Simulation summary

Crystal, Space group, Case, Theory, Remark, Result
clean Si(001)-(2×1) with one As atom in the nearest equivalent top-layer site not bonded to the reaction site, -, "reaction Si2H6(g) → Si2H5* + H* (dissociative adsorption) at the two atoms of one dimer (bare Si and bare Si), 2.36 nm² cell", HSE06-D3(BJ)//r2SCAN+rVV10, not checked against measurements, "ΔE_ads before reaction (negative if bound) -0.78 eV; reaction energy with the separated reactants as the zero of energy, to the product -2.78 eV"
layered hexagonal (held flat) GaN with Lu on 16.7% of the cation sites, -, "clamped to the wurtzite phase's (0001) plane at 0% biaxial strain, one quasi-random Ga40Lu8N48 cell", r²SCAN, not checked against measurements, "energy difference from the wurtzite film, E − E_film(wurtzite) 450.5 meV per formula unit"
perovskite-type BaSnO₃, -, "(111) film at 0% biaxial strain, space group R-3c, pseudocubic axes a ≤ b ≤ c", LDA, the same calculation in r2SCAN+rVV10 missed its lab check; its symmetry isn't settled; r2SCAN+rVV10 missed a lab check of how strain shifts anatase's soft mode, soft-mode frequency (E ∥ a) 129 cm^-1; soft-mode frequency ω_s in the b direction 129 cm^-1; soft TO mode frequency for E ∥ c 129 cm^-1; soft-mode fraction of the ionic dielectric constant along a 0.11; relative weight of the soft mode in the phonon part of the permittivity (E ∥ b) 0.14; relative contribution of the soft mode to the lattice dielectric constant along c 0.14
CHCC* → CH* + C2* on Si-terminated CoSi₂(111) with 16.1 preadsorbed Si atoms/nm², -, 1.12 nm² cell, rev-vdW-DF2, "not checked against measurements; the products may have a lower form, or attract", "reaction energy relative to isolated adsorbed species, without coadsorbate interactions 1.73 eV"
lone antimony (Sb) atom on free-standing monolayer h-BN with a six-atom vacancy cluster forming one ring, -, -, HSE06+rVV10 on r2SCAN+rVV10 geometries, the same calculation in r2SCAN+rVV10 missed its lab check, "binding energy at the most stable site, relative to the free atom (positive = bound) 5.00 eV; energy of the lowest-energy site referenced to the adatom on the pristine sheet -4.83 eV"
the reaction Mo(N(CH3)2)4* → Mo(CH3NCH2)(N(CH3)2)3* + H* on Mo(110) precovered with 24.0 B per nm², -, 1.75 nm² cell, RPBE//rev-vdW-DF2, the search may have missed a lower arrangement of the layer; the clean surface's value is doubtful; the clean surface's cell may differ in width, "transition-state energy relative to that on the clean surface, both referenced to the gas phase 0.23 eV"
gas-phase dissociative electron attachment e⁻ + Al(SiMe3)Cl2 → AlCl2⁻ + SiMe3, -, -, B2GP-PLYP-D3(BJ)//ωB97X-D3(BJ), not checked against measurements, thermochemical threshold at 0 K 0.82 eV
gaseous AuCl2⁻, -, "singlet, anion of: gold dichloride", ωB97X-D3(BJ), -, Hirshfeld charge on Au -0.01 e; Hirshfeld atomic charge of each Cl -0.50 e
Nb on Mo's site beside a vacancy of Te in free-standing monolayer 2H-MoTe2, -, -, HSE, the defect holds the carrier little better than the perfect sheet does; such values missed their lab check, (1-/2-) defect level above the top of the valence band 1.78 eV; (1-/2-) defect level below the bottom of the conduction band -0.21 eV; vacuum-aligned ε(-1/-2) -3.44 eV
beta-Ga₂O₃, -, "magnesium–vacancy complex (Mg_Ga–V_O), charge -1, on the O site with 3 Ga at 1.84 to 1.94 Å and the Ga site with 6 O at 1.94 to 2.07 Å", r²SCAN, the vacancy's electrons may be shared out unevenly, 2-atom average of the O net atomic charge (Bader) at 2.2 Å from the defect center -1.36 e; 2-atom average of the O net atomic charge (Bader) at 2.3 Å from the defect center -1.36 e; 2-atom average of the Ga net atomic charge (Bader) at 2.4 Å from the defect center 1.29 e; net atomic charge from Bader analysis for one O atom 2.9 Å from the center of the defect -1.31 e; net atomic charge from Bader analysis for one O atom 3.0 Å from the center of the defect -1.36 e; 3-atom average of the O net atomic charge (Bader) at 3.1 Å from the defect center -1.30 e
an O vacancy near the interface of amorphous HfO2 on amorphous InGa3Zn2O8, -, "6.3 Å into the amorphous InGa3Zn2O8 from interface 1, total charge +1, reaction: H in the O vacancy → the vacancy + H on a nearby anion", r2SCAN + harmonic transition-state theory, one path at one site in one model; only H's modes are counted; no tunnelling; not checked against measurements, "forward kinetic isotope effect, k_H/k_D, at 125 °C 1.9; forward kinetic isotope effect, k_H/k_D, at 400 °C 1.6"
HCl-induced splitting of InCl₂(H₂O)-AsH₂ (InAs model cluster) at its In–As bond under aqueous conditions, -, "3 further explicit waters, etchant at 1 mol/L, its parts already together, a path on which the metal first binds the new group", ωB97M-V/C-PCM//B3LYP-D4, "this method missed its lab check; the metal has fewer neighbors than in many solids, so may react far more easily than its film; the metal may hold too few waters; ωB97M-V's barriers on metals are below measured ones", Gibbs energy of activation at 25 °C taken as the largest increase from the reactants or any preceding minimum 56.5 kJ/mol; common logarithm of the transition-state theory (TST) rate per bond per second with 1 molar pre-associated etchant at 25 °C 2.9
wurtzite Al0.67Sc0.33N with B on 16.7% of the cation sites, -, "(0001) film at +1% biaxial strain, one quasi-random Al24Sc16B8N48 cell", GGA-PBEsol, the same calculation in r2SCAN+rVV10 missed its lab check, ε_∞ perpendicular to c 5.81; ε∞ (E ∥ c) 5.99
"one Ne atom on free-standing monolayer 1H-WSe2 with two Se vacancies, one in each face and as close as they can be", -, -, rev-vdW-DF2 on r2SCAN+rVV10 geometries, "r2SCAN+rVV10 missed its lab check on the few such cases measured; bonds of the sheet break open; new bonds form within the sheet; partly strain, at r2SCAN+rVV10's lattice constant", energy of the penetration transition state with respect to the free gas 4.90 eV; permeation barrier from the physisorbed state 4.96 eV
gaseous RuH(N(SiH3)2)(dmbd)(CO)2, -, "dmbd: 2,3-dimethylbutadiene", ωB97X-D3(BJ), -, dipole moment 3.31 D
diamond cubic Si, Fd-3m, "Sn on Si's site next to interstitial Si, net spin 0 μB at charge +2 and 1 μB at charge +1", HSE06 + one-dimensional multiphonon theory, "one charge is never the lowest (negative U); such values missed their lab check badly, and real capture can be far faster", "hole trapping cross-section at room temperature, direct multiphonon mechanism, trap charge +1 before capture 3.5e-19 cm²; hole trapping cross-section at 150 K, direct multiphonon mechanism, trap charge +1 before capture 9.6e-21 cm²; hole trapping cross-section at 450 K, direct multiphonon mechanism, trap charge +1 before capture 2e-18 cm²; direct multiphonon rate coefficient for hole capture at room temperature into the defect with initial charge q = +1 5.5e-12 cm³/s; apparent activation energy E_σ for hole capture at charge +1, from the cross-section near 300 K 0.12 eV"
cubic NiSi₂, Fm3̄m, phosphorus replacing silicon, GGA-PBEsol, not checked against measurements; the real crystal may never be dilute in its defects, "defect formation energy relative to the lowest-energy P site at the Ni-rich limit where a native defect becomes spontaneous 0.00 eV; defect formation energy relative to the lowest-energy P site at the Si-rich limit where a native defect becomes spontaneous 0.16 eV; formation energy relative to the most stable P site, at the midpoint of the chemical potential range 0.00 eV"
"dried amorphous SiO2, with strained, exposed Si and 1.4 free OH per nm²", -, "O atom (bonded to H and C; donating an H bond to O) of intact adsorbed CF3COOH, coverage 0.69 per nm²", r2SCAN on r2SCAN+rVV10 geometries, "one small patch, and a learned potential made the glass; the surface is metastable, as it has a lower form; at best metastable, as a reacted form is lower", ground-state partial charge on O from Bader analysis -1.22 e
isolated TiO₂(001) slab of 5 cation planes built from the α-PbO₂-like Pbcn phase, -, "indexed on a 4.5 × 5.5 × 4.9 Å cell, bare", HSE06 on r2SCAN+rVV10 geometries, not checked against measurements; the k-mesh can miss a band edge, IP (average of both sides) 7.92 eV; electron affinity averaged over both surfaces 3.89 eV; calculated band-gap energy (counting any surface states) 4.03 eV
clean W(100), -, "one impact of a neutral 15 eV He atom, incident along the normal, on a line that passes 0.70 Å from W at the top and 1.57 Å from W 1.5 Å below the top, slab at 0 K, at the moment of the greatest force on the projectile", r²SCAN, "not checked against measurements; one trajectory, not a mean", potential energy with respect to the substrate at rest and the projectile at infinite separation 10.08 eV
"wz-GaN:Ca,Hf with 16.7% Ca and 16.7% Hf as percentages of all cation sites", -, "(0001) film at 0% biaxial strain, one quasi-random Ga32Ca8Hf8N48 cell", GGA-PBEsol, not checked against measurements, "static dielectric tensor component ε_11 = ε_22 at constant strain (3 ∥ c) 11.68; static dielectric constant parallel to c at constant strain, ε_∥^S 14.26"
reaction NH* + O* → OH* + N* on Si-terminated C54-TiSi2(111), -, -, rev-vdW-DF2, -, "N–H distance in the transition state, breaking bond 1.30 Å; transition-state H–O distance for the bond being formed 1.26 Å; magnitude of the TS imaginary frequency with the slab atoms held fixed 1287 cm^-1; total net Bader charge of the adsorbed species in the TS geometry -2.88 e; ZPE correction to E_a,fwd -0.14 eV"
Os, P63/mmc, "Cu migration by the vacancy mechanism, on Os's site, paired with a vacancy of Os", r²SCAN, -, q_Bader(Cu) at the transition state 0.13 e; local magnetic moment on Cu in the transition state 0.01 μB; V_rel (saddle point) -3.4 Å3; shortest Cu-Os interatomic distance at the saddle point 2.41 Å
gaseous TeH(SH), -, name: hydrido(sulfanyl)tellurium, ωB97M-V//ωB97X-D3(BJ), -, contribution of tellurium 5p atomic orbitals to the molecular orbital holding the excess electron in the relaxed anion 56 %; contribution of sulfur 3p atomic orbitals to the molecular orbital holding the excess electron in the relaxed anion 39 %; root-mean-square radius of the excess electron's orbital at the optimized anion geometry 2.4 Å
"P42/nmc ZrO₂ containing 6.25 cation% Y, 6.25 cation% Gd and compensating vacancies on 3.12% of O sites", -, "stress-free, one quasi-random Zr28Y2Gd2O62 cell", r2SCAN+rVV10, this method missed its lab check; a more distorted form of the stress-free polar phase is lower, energy referenced to the polar Pca21 structure -56.2 meV per formula unit
(2×2)-O_hcp/Ru(0001) at θ_O = 0.25, -, "C atom (bonded to 2 H, C and Ru; one of 2 alike) of intact adsorbed tricarbonyl(2,3-dimethylbutadiene)ruthenium, coverage 0.99 per nm²", r2SCAN on r2SCAN+rVV10 geometries, "at best metastable, as a reacted form is lower", ground-state partial charge on C from Bader analysis -0.17 e; atoms-in-molecules (AIM) charge on C with the core vacancy present and its charge counted -1.18 e; increase in the adsorbate's Bader electron population with the core hole (an overestimate of the charge transfer) 0.81
an extra Mo atom in amorphous HfSiO4, -, "charge 0, mean over cells' lowest sites", r²SCAN, a learned potential made the glass; charge or spin leaves the guest in some cells, Bader partial charge of molybdenum 1.20 e; M_tot 3.3 μB
the aqueous cleavage of the Si-O bond of SiF2-O in the ring SiF2O(SiH2O)3 (a cluster model of SiO2) by water, -, "3 further explicit waters, in pure water, an alternative to the lowest path found, associative path", ωB97M-V/C-PCM//B3LYP-D4, this method missed its lab check, Gibbs energy of activation at 25 °C taken as the largest increase from the reactants or any preceding minimum 52.1 kJ/mol
asymmetric 43.1° grain boundary (3 -15 5)/(13 -9 3) (Σ37) in fcc Cu, -, -, r²SCAN, -, excess volume per unit interface area 0.30 Å; d_min(Cu-Cu) 2.28 Å
C dangling bond with three Si neighbors and an added H atom near the 4H-SiC(112̄0)/SiO₂ interface, -, 0.9 Å into the 4H-SiC from interface 2, r²SCAN, one site in one model; a lower structure may be missing; the same calculation in HSE06 missed its lab check, "hydrogen binding energy (positive when bound, relative to the free atom) for a charge-conserving reaction at q = 0 4.26 eV; BE vs. free H atom (E_F at 4H-SiC VB edge, positive = bound) 4.26 eV; binding energy relative to an isolated H atom with the Fermi level at midgap of 4H-SiC (positive = bound) 4.26 eV; E_bind(H) (isolated-atom reference, exothermic positive, E_F = E_CBM of 4H-SiC) 3.22 eV"
cubic Ta, Im3̄m, "nitrogen at an interstitial site, in the lowest form on its migration path", r²SCAN, the same calculation in PBEsol missed its lab check, V_rel 6.4 Å3
cubic Sc₃SnB, Pm3̄m, r2SCAN structure, GGA-PBEsol, -, ρ₀λ product (constant mean free path approximation) 52.5 ×10⁻¹⁶ Ω m²